First-principles data

r²SCAN run on As7CsIn8Te2 (P-4m2, No. 115), (0 0 1) surface plane (remark: may be polar) finished: surface energy σ = 0.68 J/m^2
r²SCAN run on KO4PSr (Pnma, No. 62), (2 1 0) surface plane finished: surface energy σ = 0.64 J/m^2
r²SCAN run on Ba2Y2O5 (Pbam), (120) surface finished: surface energy σ = 1.10 J/m^2
r²SCAN run on Ca3O12W2Zn3 (Ia-3d, No. 230), (1 1 0) surface plane finished: surface energy σ = 1.09 J/m^2
r²SCAN run on SiC (R3m), (11-20) surface finished: surface energy σ = 3.03 J/m^2; vs experimental value: SiC (phase not stated): mean surface energy 2.8 J/m² (ceramic)
r²SCAN run on N2O3Zr3 (Cmc2_1, No. 36), (1 0 0) surface plane finished: surface energy σ = 1.19 J/m^2
r²SCAN run on Nb2Re (P-3m1), (01-12) surface finished: surface energy σ = 2.84 J/m^2
r²SCAN run on AlN3Sc4 (Pmmn, No. 59), (0 1 0) surface plane finished: surface energy σ = 1.33 J/m^2